1. oxygen interstitial (O_i) in the vicinity of the monolayer WSe2/a-HfO2 interface, 0.1 Å into the monolayer WSe2 from interface 1, bonded to 1 Hf + 1 Se at charge 0, bonded to 3 Hf at charge -2: HSE06+D3(BJ) (remark: one site in one model; shallow levels aren't counted; the defect moves or rebonds away from this site; its depth differs with its charge) charge state stable throughout the bandgap of single-layer WSe2 -2 e